Computed values

tin on the gallium site with added hydrogen near the interface of a-Al2O3 on a-InGa3Zn2O8, a-InGa3Zn2O8 side of interface 1, d = 6.3 Å
functional: DFT-HSE06
remark: one site in one model; one charge is only metastable; includes a wider rearrangement of the stack; its depth differs with its charge; this method missed its lab check
transition level above valence band of amorphous InGa3Zn2O8 (+2/+1): 4.56 eV